Simulation summary

Formula & Space group & System & observed & Method & Remark & Result \\
\hline
TaO (tantalum monoxide) & Pm-3m, no. 221 & - & - & HISS & - & density of states within about 0.4 eV of the Fermi level 0.159 states/eV per atom \\
monoclinic silver carbonate & - & lutetium-on-silver substitution (Lu_Ag), 12.5% Lu & - & DFT-r2SCAN & - & lattice constant a 3.185 Å; lattice constant b 10.10 Å; lattice constant c 5.005 Å; mean distance from the doped site to its 3 nearest neighbours 2.143 Å; change in volume per atom 5.865 % \\
NbSn2Se5S & Cm, no. 8 & - & - & DFT (LDA) & - & density of states within about 0.4 eV of the Fermi level 0.309 states/eV per atom \\
La3Pd & Cmcm, no. 63 & neutral missing lanthanum atom (v_La) (14-fold site), 24-atom cell, Pd-rich & - & r2SCAN+SOC & doubtful: it includes the strain energy of another functional's geometry & defect formation energy 1.15 eV \\
PdCu4Zn5 & - & (110) surface slab, about 8 Å thick, with Al for the outermost Zn & - & SG4 & - & calculated band gap 0.00 eV \\
V2GaC & P63/mmc & Mo substituting for V, 1 in 16 & - & AM05 & - & density of states within about 0.4 eV of the Fermi level 0.580 states/eV per atom \\
IrAl3 & P42/mnm & (100) surface, 6.5 Å film & - & DFT-r2SCAN & - & work function 4.44 eV \\
CdSiPAs & Cc & - & - & DFT-r2SCAN & - & lattice constant a 8.212 Å; lattice constant b 8.217 Å; lattice constant c 6.694 Å \\
TiCr3C2N2 & C2/m, no. 12 & - & - & DFT-r2SCAN & - & volume 8.6 Å³/atom \\
Mg2Co3Ga (10-10) surface & P6_3/mmc, no. 194 & 8.4 Å film & - & DFT-PBEsol & - & work function 3.87 eV \\
Ca2ZrPbO6 & R3, no. 146 & - & - & DFT-r2SCAN & - & volume 13.7 Å³/atom \\
FeRhAs2 & Pmn2_1, no. 31 & - & - & DFT (LDA) & - & density of states within about 0.4 eV of the Fermi level 0.563 states/eV per atom \\
La2Ir2Pt2P3 & I-4m2, no. 119 & arsenic-on-phosphorus substitution (As_P) (5-fold site), 1 in 12 & - & PET-OMat-S (machine-learned potential) & - & substitution energy 0.68 eV \\
WRu2Al & P4/mmm & - & - & PET-OMat-S (machine-learned potential) & - & shear modulus (Hill average) 116.4 GPa; Young's modulus (Hill average) 302.3 GPa; elastic constant C11 356.1 GPa; elastic constant C12 215.3 GPa; elastic constant C13 188.2 GPa; elastic constant C33 358.1 GPa \\
RbCl (rubidium chloride) & R3m, no. 160 & strontium-on-rubidium substitution (Sr_Rb) (site 1 of 2), 1 in 14 & undoped RbCl (NaCl type, Fm-3m): band gap 8.2 eV & DFT-HSE06 & - & calculated widest gap near the Fermi level 5.653 eV; net spin moment of the cell 1 μB; largest spin moment on one atom 0.011 μB \\
Pd3Au3Cu2 (100) surface & Immm, no. 71 & 9.8 Å film & - & DFT-HSE06 & doubtful: it includes the strain energy of another functional's geometry & surface energy 1.38 J/m2 \\
Ba5Ga2Bi5 (110) surface & C2/m, no. 12 & 13.4 Å film & - & DFT-r2SCAN & - & surface energy 0.51 J/m2 \\
Ta2TiO6 (001) surface & P4_2/mnm, no. 136 & 4.4 Å film & - & r2SCAN+rVV10 & - & net moment 0.00 μB/atom \\
W4Se3Te5 & P3m1, no. 156 & iodine-on-tellurium substitution (I_Te) (site 3 of 5), 1 in 15 & - & r2SCAN+rVV10 & - & lattice constant a 3.449 Å; lattice constant c 27.56 Å; mean distance from the doped site to its 3 nearest neighbours 2.767 Å; change in volume per atom 0.031 % \\
Ca2MnI6 & - & tellurium-on-iodine substitution (Te_I) in a sheet, 1 in 24 & - & vdW-DF-C09 & doubtful & ionization energy 5.84 eV \\
TiPt8 & I4/mmm & (100) surface, 4.1 Å film & - & DFT-r2SCAN & - & density of states within about 0.2 eV of the Fermi level 1.795 states/eV per atom \\
CaIrO4 (010) surface & P2_1/c, no. 14 & 5.1 Å film & - & r2SCAN+D3(BJ)-ATM & - & largest spin moment on one atom 0.373 μB \\
BaMg2PtSi & I4mm, no. 107 & neutral missing platinum atom (v_Pt), 25-atom cell, from the pure elements & - & DFT-PBEsol & - & defect formation energy 2.14 eV \\
Ag3Al4 & R-3m & (11-20) surface, 7.4 Å film & - & TASK & doubtful & density of states within about 0.2 eV of the Fermi level 0.350 states/eV per atom \\
Ag5Se2S (100) surface & Imm2, no. 44 & 10.9 Å film & - & DFT-PBEsol & - & mean distance to the nearest neighbour 2.493 Å; distance between the film's outermost nuclei 9.502 Å; shortest distance between two atoms 2.356 Å \\
Sc2SbSe & P-6m2 & (11-20) surface, 7.9 Å film & - & DFT (LDA) & doubtful: it includes the strain energy of another functional's geometry & surface energy 1.07 J/m2 \\
SrCu2B2O6 & I4/mcm & Ba substituting for Sr, 1 in 4 & - & PET-OMat-S (machine-learned potential) & not the ground state & substitution energy 0.16 eV \\
SnSeTe (110) surface & C2/m, no. 12 & 11.4 Å film & - & DFT-PBEsol & - & density of states within about 0.2 eV of the Fermi level 0.388 states/eV per atom \\
Au6CuIn2 (001) surface & P4_2/mnm, no. 136 & 6.0 Å film & - & DFT-HSE06 & doubtful: it includes the strain energy of another functional's geometry & surface energy 0.97 J/m2 \\
Ca2PdNi3As4 & P-4m2, no. 115 & - & - & DFT-PBEsol & - & density of states within about 0.4 eV of the Fermi level 0.543 states/eV per atom \\
HfNi2Si2 & I4/mmm, no. 139 & - & - & DFT-r2SCAN & - & lattice constant a 3.723 Å; lattice constant c 9.629 Å \\
Ba2IrO6 (110) surface & Fm-3m, no. 225 & 11.4 Å film & - & DFT-r2SCAN & - & mean distance to the nearest neighbour 2.062 Å; distance between the film's outermost nuclei 11.11 Å; shortest distance between two atoms 1.809 Å \\